Simulation summary

ωB97M-V//ωB97X-D3(BJ) gives the gas-phase dissociative electron attachment e⁻ + Co(OMe)2 → Co(OMe)⁻ + OCH3 (remark: not checked against measurements) a thermochemical threshold energy at 0 K of 2.63 eV.
r²SCAN-D4//ωB97X-D3(BJ) predicts that the reaction Y(OH)2(g) + e⁻ → Y(OH)⁺(g) + OH⁻(g) + e⁻ (remark: not checked against measurements) has a thermochemical threshold energy at 0 K of 9.45 eV.
PBE0-D3(BJ)//ωB97X-D3(BJ) predicts that the gas-phase dissociative ionization e⁻ + iBu → Me2C=CH2 + H⁺ + 2 e⁻ (parent molecule: isobutyl radical) (remark: not checked against measurements) has a thermochemical threshold energy at 0 K of 14.98 eV.
PBE0-D3(BJ)//ωB97X-D3(BJ) gives the gas-phase dissociative electron attachment e⁻ + Ga(SiMe3)Cl2 → GaCl2 + SiMe3⁻ (remark: not checked against measurements) a thermochemical threshold energy at 0 K of 2.34 eV.
B2GP-PLYP-D3(BJ)//ωB97X-D3(BJ) gives the gas-phase dissociative electron attachment e⁻ + H3PO4 → PO(OH)2 + OH⁻ (parent molecule: phosphoric acid) (remark: not checked against measurements) a thermochemical threshold energy at 0 K of 3.34 eV.
CCSD(T)//ωB97X-D3(BJ) gives the gas-phase reaction of Si(OH) with a free electron to produce Si and the OH⁻ anion (remark: not checked against measurements) a thermochemical threshold energy at 0 K of 3.24 eV.
PBE0-D3(BJ)//ωB97X-D3(BJ) predicts that the gas-phase dissociative ionization e⁻ + Ru(CO)4(NCMe) → Ru(CO)3(NCMe)⁺ + CO + 2 e⁻ (NCMe: acetonitrile) (remark: not checked against measurements) has a thermochemical threshold energy at 0 K of 7.76 eV.
PBE0-D3(BJ)//ωB97X-D3(BJ) predicts that the gas-phase ion-pair formation e⁻ + In(SiMe3)Cl2 → In(SiMe3)Cl⁺ (rearranged) + Cl⁻ + e⁻ (remark: not checked against measurements) has a thermochemical threshold energy at 0 K of 5.41 eV.
PBE0-D3(BJ)//ωB97X-D3(BJ) gives the gas-phase ion-pair formation e⁻ + GeMe2(OMe)2 → GeMe2(OMe)⁺ + OCH3⁻ + e⁻ (remark: not checked against measurements) a thermochemical threshold energy at 0 K of 8.76 eV.
PBE0-D3(BJ)//ωB97X-D3(BJ) gives the gas-phase ion-pair formation e⁻ + AcOtBu → OtBu⁻ + CH3CO⁺ + e⁻ (parent molecule: tert-butyl acetate) (remark: not checked against measurements) a thermochemical threshold energy at 0 K of 9.47 eV.
ωB97M-V//ωB97X-D3(BJ) predicts that the gas-phase ion-pair formation e⁻ + Ni(CO)3(py) → Ni(CO)2(py)⁻ + CO⁺ + e⁻ (py: pyridine) (remark: not checked against measurements) has a thermochemical threshold energy at 0 K of 14.62 eV.
ωB97M-V//ωB97X-D3(BJ) predicts that electron-attachment-induced C2H4 loss from gas-phase HfF4(C2H4) giving HfF4⁻ (remark: not checked against measurements) has a thermochemical threshold energy at 0 K of -0.02 eV.
CCSD(T)//ωB97X-D3(BJ) gives the gas-phase ion-pair formation e⁻ + AuMe → Au⁻ + CH3⁺ + e⁻ (remark: not checked against measurements) a thermochemical threshold energy at 0 K of 10.20 eV.
PBE0-D3(BJ)//ωB97X-D3(BJ) predicts that the gas-phase dissociative ionization e⁻ + InMe2(NHtBu) → InMe(NHtBu) + CH3⁺ + 2 e⁻ (remark: not checked against measurements) has a thermochemical threshold energy at 0 K of 12.62 eV.
ωB97M-V//ωB97X-D3(BJ) predicts that the H-loss channel forming Ru(PF3)2⁻ in DEA to gaseous RuH(PF3)2 (remark: not checked against measurements) has a thermochemical threshold energy at 0 K of 0.88 eV.
CCSD(T)//ωB97X-D3(BJ) predicts that the gas-phase dissociative electron attachment e⁻ + Si(tBu)F2 → Si(tBu)F⁻ + F (remark: not checked against measurements) has a thermochemical threshold energy at 0 K of 4.65 eV.
r²SCAN-D4//ωB97X-D3(BJ) gives the gas-phase dissociative electron attachment e⁻ + Ti(CH2SiMe3)Cl3 → Ti(CH2SiMe3)Cl2 + Cl⁻ (remark: not checked against measurements) a thermochemical threshold energy at 0 K of 0.94 eV.
r²SCAN-D4//ωB97X-D3(BJ) predicts that the gas-phase ion-pair formation e⁻ + BH2(NMe3) → BH2⁻ + NMe3⁺ + e⁻ (remark: not checked against measurements; a ground state's spin is unsure) has a thermochemical threshold energy at 0 K of 8.72 eV.
ωB97M-V//ωB97X-D3(BJ) predicts that the gas-phase dissociative attachment of an electron to Al(O2CH)3 (ionic fragment: rearranged Al(O2CH)2⁻, neutral fragment: O2CH) (remark: not checked against measurements) has a thermochemical threshold energy at 0 K of 4.49 eV.
ωB97M-V//ωB97X-D3(BJ) predicts that the reaction InH(OH)2(g) + e⁻ → InH(OH)⁺(g) + OH⁻(g) + e⁻ (remark: not checked against measurements) has a thermochemical threshold energy at 0 K of 9.13 eV.
ωB97M-V//ωB97X-D3(BJ) gives the Cl-loss channel forming CF2Br⁻ in DEA to gaseous CF2ClBr (remark: not checked against measurements) a thermochemical threshold energy at 0 K of 1.15 eV.
ωB97M-V//ωB97X-D3(BJ) predicts that the gas-phase dissociative electron attachment e⁻ + HNsBu2 → NsBu2 + H⁻ (parent molecule: di-sec-butylamine) (remark: not checked against measurements) has a thermochemical threshold energy at 0 K of 3.14 eV.
B2GP-PLYP-D3(BJ)//ωB97X-D3(BJ) gives the gas-phase ion-pair formation e⁻ + Ru(EtCp)Et → RuEt⁺ (rearranged) + EtCp⁻ + e⁻ (remark: not checked against measurements) a thermochemical threshold energy at 0 K of 9.59 eV.
B2GP-PLYP-D3(BJ)//ωB97X-D3(BJ) predicts that the gas-phase dissociative electron attachment e⁻ + AlMe2(O2CH) → AlMe2⁻ + O2CH (remark: not checked against measurements) has a thermochemical threshold energy at 0 K of 5.33 eV.
PBE0-D3(BJ)//ωB97X-D3(BJ) gives the gas-phase dissociative ionization e⁻ + In(NMe3) → In⁺ + NMe3 + 2 e⁻ (remark: not checked against measurements) a thermochemical threshold energy at 0 K of 6.24 eV.
PBE0-D3(BJ)//ωB97X-D3(BJ) predicts that the gas-phase reaction e + WO2Br → WO2 + Br⁺ + 2e (remark: not checked against measurements) has a thermochemical threshold energy at 0 K of 16.02 eV.
r²SCAN-D4//ωB97X-D3(BJ) predicts that the gas-phase dissociative ionization e⁻ + Ni(EtCp)2 → Ni(EtCp) + EtCp⁺ + 2 e⁻ (remark: not checked against measurements; a ground state's spin is unsure) has a thermochemical threshold energy at 0 K of 11.57 eV.
CCSD(T)//ωB97X-D3(BJ) gives the gas-phase dissociative electron attachment e⁻ + CH2BrI → CH2Br⁻ + I (remark: not checked against measurements) a thermochemical threshold energy at 0 K of 1.20 eV.
ωB97M-V//ωB97X-D3(BJ) predicts that the gas-phase dissociative ionization e⁻ + GeCl3I → GeCl3 + I⁺ + 2 e⁻ (remark: not checked against measurements) has a thermochemical threshold energy at 0 K of 12.75 eV.
ωB97M-V//ωB97X-D3(BJ) predicts that the gas-phase dissociative ionization e⁻ + GeH2(iBu) → GeH2⁺ (as loosely held pieces) + iBu + 2 e⁻ (remark: not checked against measurements) has a thermochemical threshold energy at 0 K of 10.73 eV.
ωB97M-V//ωB97X-D3(BJ) gives the gas-phase dissociative electron attachment e⁻ + VO2Cl → VO2⁻ + Cl (remark: not checked against measurements; unsure, as CCSD(T) disagrees) a thermochemical threshold energy at 0 K of 2.18 eV.
ωB97M-V//ωB97X-D3(BJ) gives the gas-phase ion-pair dissociation e⁻ + Si3Cl8 → SiCl3SiCl2SiCl2⁺ (rearranged) + Cl⁻ + e⁻ (parent molecule: octachlorotrisilane) (remark: not checked against measurements) a thermochemical threshold energy at 0 K of 7.88 eV.